C lattice diffusion in face-centred cubic Au; PBEsol (remark: the same calculation in r2SCAN missed its lab check); relative energy of substitutional C, referenced to the most stable C state there 0.79 eV; interstitial carbon energy relative to the most stable carbon state there 0.00 eV
grain-boundary diffusion of C along the (11-24)[1-100] symmetric tilt boundary of hcp Ru; r2SCAN (remark: this method missed its lab check); relative energy of substitutional C, referenced to the most stable C state there 1.19 eV; interstitial carbon energy relative to the most stable carbon state there 0.00 eV